{"formula": "ordered Mg₀.₅Zn₀.₅Te", "case": "(110)-cut slab, about 11 Å thick, with selenium in place of the outermost tellurium", "xc": "GAM", "electron affinity [eV]": 3.62}
{"formula": "RbAuSe", "sg": "Cmcm", "case": "(100) surface, 13.5 Å film", "xc": "HISS", "electron affinity [eV]": 2.22}
{"formula": "K₂CaSn₂S₄", "sg": "C2/m", "case": "(100) surface plane, 19.5 Å thick film", "xc": "HISS", "electron affinity [eV]": 2.63}
{"formula": "Pb₃Sn₂S₂Te₃", "sg": "Cm", "case": "(010) surface plane, 8.7 Å thick film", "xc": "HISS+SOC", "electron affinity [eV]": 3.83}
{"formula": "Rb2ZrCl4Br2", "sg": "C2/m", "case": "(010) surface, 10.9 Å film", "xc": "HSE06", "electron affinity [eV]": 3.27}
{"formula": "RbSb", "sg": "P212121", "case": "(001) surface, 19.1 Å film", "xc": "r2SCAN", "electron affinity [eV]": 1.25}
{"formula": "As₂O₃", "case": "Si substituting for As (Si_As) (site 2 of 2) in a sheet, 1 in every 8 substituted", "xc": "r²SCAN+D3(BJ)", "remark": "doubtful", "electron affinity [eV]": 2.75}
{"formula": "AlIn₂Se₃", "sg": "P1", "case": "two-dimensional (2D) nanosheet, 1 layer thick", "xc": "r²SCAN+D3(BJ)", "electron affinity [eV]": 3.79}
{"formula": "pyrite-type PbO₂", "case": "(001) surface plane, 8.1 Å thick film", "xc": "HSE06", "electron affinity [eV]": 7.10}
{"formula": "As4S3Te3", "sg": "Cm", "case": "sheet, 2 layers", "xc": "rev-vdW-DF2", "remark": "doubtful", "electron affinity [eV]": 5.97}
{"formula": "K₂HgSnSe₄", "sg": "I4̄2m", "case": "(001) surface plane, 10.4 Å thick film", "xc": "MS1", "electron affinity [eV]": 5.31}
{"formula": "Si₅CGe₄", "sg": "Cm", "case": "(010) surface plane, 3.7 Å thick film", "xc": "r2SCAN", "electron affinity [eV]": 4.37}
{"formula": "ordered Cd₀.₂₅Zn₀.₇₅Te", "sg": "R3m", "case": "(112̄0) surface plane, 8.7 Å thick film", "xc": "r2SCAN", "electron affinity [eV]": 3.34}
{"formula": "MgPb₂I₆", "sg": "C2/m", "case": "two-dimensional (2D) nanosheet, 2 monolayers", "xc": "HSE06+D3", "electron affinity [eV]": 3.36}
{"formula": "Ti2GeO6", "sg": "P42/mnm", "case": "(001) surface, 13.2 Å film", "xc": "LDA+U", "electron affinity [eV]": 4.26}
{"formula": "ordered Hf₀.₇₅Ti₀.₂₅SSe", "sg": "Pm", "case": "two-dimensional (2D) nanosheet, 1 layer thick", "xc": "r²SCAN+D3(BJ)", "electron affinity [eV]": 5.41}
{"formula": "Na₃AuO₂", "sg": "P4₂/mnm", "case": "(100) surface plane, 9.7 Å thick film", "xc": "HSE06", "electron affinity [eV]": 1.78}
{"formula": "matlockite-type PbFI", "case": "two-dimensional (2D) nanosheet, 2 monolayers", "xc": "LDA", "electron affinity [eV]": 4.71}
{"formula": "SrAg2Te2", "sg": "P-3m1", "case": "(11-20) surface, 13.9 Å film", "xc": "r²SCAN+rVV10", "electron affinity [eV]": 3.01}
{"formula": "ordered ZnSe₀.₂Te₀.₈", "sg": "Cm", "case": "(010) surface plane, 8.5 Å thick film", "xc": "PBEsol", "electron affinity [eV]": 3.43}
{"formula": "ScInZnSe₃", "sg": "Cmcm", "case": "(110) surface plane, 3.7 Å thick film", "xc": "r2SCAN", "electron affinity [eV]": 3.65}
{"formula": "BaMgAsF", "case": "(100)-cut slab, film thickness ~11 Å, plane indexed on the ordered lattice", "xc": "HISS", "electron affinity [eV]": 2.17}
{"formula": "Li₂Ba₂SbBi", "sg": "P6̄m2", "case": "(112̄0) surface plane, 7.4 Å thick film", "xc": "HSE06", "electron affinity [eV]": 2.95}
{"formula": "Bi2Sb2S3Se3", "case": "neutral S-on-Bi antisite (3-fold site) in a sheet, 30-atom cell", "xc": "HISS", "remark": "doubtful", "electron affinity [eV]": 4.92}